Within mBEEF, Mg(Mn)[0] in MgMnC2O6 (R-3, rhombohedral) (40-atom cell) is found to have a M_tot per cell of 15 Bohr magnetons and a maximum spin magnetic moment on a single atom of 4.614 Bohr magnetons.
Within r2SCAN, Ta(Mg) in antifluorite Mg2Ge (Fm-3m, cubic) (1 in 32) (remark: doubtful: the moment doesn't fit the electron count, so bands are partly filled on this k-mesh) is found to have a M_tot per cell of 2.112 Bohr magnetons and a maximum spin magnetic moment on a single atom of 0.988 Bohr magnetons.